Simulation summary

| compound | space group | case | functional | remark | result |
|---|---|---|---|---|---|
| monoclinic (P21/c) HfO2 with Ti on 6.25% of the cation sites | - | clamped to the polar phase's (001) plane at +3% biaxial strain, in its own lowest orientation, one quasi-random Hf30Ti2O64 cell | r2SCAN+rVV10 | - | density 9.729 g/cm³; effective polar phonon frequency 331 cm-1 |
| transition state for formation of Al(SiH3)Cl2 and HCl from AlCl3 and SiH4 by homogeneous vapor-phase silylation | - | singlet path | ωB97X-D3(BJ) | - | magnitude of the imaginary frequency 772 cm-1; Al-H distance (additional bond between the two reactants) 1.89 Å; Al-H Mayer bond order (additional bond between the two reactants) 0.15; total Hirshfeld charge on the first reactant's atoms -0.06 e |
| In-Ga-Zn oxide (amorphous, 2:2:1 metal atomic ratio) | - | O atom (bonded to 2 In and 1 Ga; 1.71 Å from the defect) at interstitial H (charge +1; as a hydroxyl; nearest metals In at 2.3 Å, Ga at 2.6 Å, In at 2.6 Å, In at 2.7 Å and Ga at 2.9 Å) | LAK on r2SCAN geometries | such values missed their lab check; a learned potential made the glass; the sign means little, as η is near 1 | quadrupole coupling C_Q of ¹⁷O -4.41 MHz |
| In-Ga-Zn oxide (amorphous, 1:1:2 metal atomic ratio) | - | Zn atom (bonded to 4 O at 1.93 to 2.04 Å), defect-free, quenched sample 2 | r2SCAN with semicore states | such values missed their lab check; a learned potential made the glass | quadrupole coupling C_Q of ⁶⁷Zn 22.5 MHz |
| Bi2Cu2O4Se2Y | I4/mmm | r2SCAN structure | LAK | - | mean Fermi velocity 3.31 ×10⁵ m/s |
| Al at the Σ13 (431) symmetric tilt grain boundary about [-111] in bcc Mo | - | one solute atom per 1.01 nm² | GGA-PBEsol | the same calculation in r2SCAN missed its lab check | segregation energy from a substitutional site in bulk Mo (negative if bound) (most stable site) -0.10 eV |
| zircon (ZrSiO4) | - | Zr vacancy defect complexed with interstitial H, in its lowest form at each charge | r²SCAN | not checked against measurements | transition level above valence band (-1/-3) 0.95 eV; pressure coefficient of the transition level's height above the valence band (-1/-3) 15 meV/GPa; pressure coefficient of the transition level's depth below the conduction band (-1/-3) 12 meV/GPa |
| Ce-alloyed polar Pca2₁ HfO2 with Ce on 6.25% of cation sites | - | (001) film at -3% biaxial strain, one quasi-random Hf30Ce2O64 cell, single domain, axis 1 the long one and 3 along the polarization as counted from fluorite | r2SCAN+rVV10 | - | clamped-ion elastic constant C33 473 GPa |
| amorphous SiOCN containing 11 atomic percent hydrogen (modeled as Si40O40N18C10H14) | - | reaction Si-C + HF → Si-F + H-C of one molecule with one Si-C bond, at one 1.86 Å bond picked as typical, with the attacked Si bonded to 2 O, 1 N and 1 C, and the leaving C to 2 H and 2 Si at angles of 109°, 110° and 112° to the bond | r2SCAN+rVV10 | this method missed its lab check on reaction energies; the glass is a bond-switching model | free energy of reaction (each gas at 1 bar, 25 °C) -0.19 eV; free energy of reaction (each gas at 1 bar, 400 °C) 0.39 eV; free energy of reaction (each gas at 1 bar, 900 °C) 1.14 eV |
| TiN(111), with a full layer of O in the places of the next N, and H on one O in three | - | H2 adsorbed, 0.93 nm² cell | transition-state theory on r2SCAN+rVV10 | not checked against measurements | log10 of the prefactor of molecular desorption in s⁻¹ (250 °C) 12.7; log10 of the rate constant of molecular desorption in s⁻¹ (150 °C) 12.8; log10 of the rate constant of molecular desorption in s⁻¹ (250 °C) 12.8; log10 of the rate constant of molecular desorption in s⁻¹ (350 °C) 12.8; log10 of the rate constant of molecular desorption in s⁻¹ (450 °C) 12.7 |
| amorphous InGaZnO4 generated with a cooling rate of 270 K/ps | - | In atom (bonded to 5 O at 2.06 to 2.23 Å), defect-free, quenched sample 5 | r²SCAN | such values missed their lab check, which had only other elements; a learned potential made the glass | quadrupole coupling C_Q of ¹¹⁵In 367 MHz; field-gradient asymmetry η 0.84 |
| OH-terminated amorphous SiO2 (4.1 OH nm⁻²) | - | reaction [C2H3O2]* + Ru(dmbd)(CO)3 → [C2H3O2]Ru(dmbd)(CO)2* + CO (Ru(dmbd)(CO)3 = tricarbonyl(2,3-dimethylbutadiene)ruthenium) at a full inhibitor layer of acetic acid (bound by AcOH + OH* → C2H3O2* + H2O; 3.4 per nm²), 1.45 nm² cell | r2SCAN+rVV10 | not checked against measurements; an unconfirmed saddle; one patch of a glass that a learned potential made; the slab has a lower form | transition-state energy (relative to the separated reactants) 0.94 eV; activation barrier (from the adsorbed state) 1.72 eV |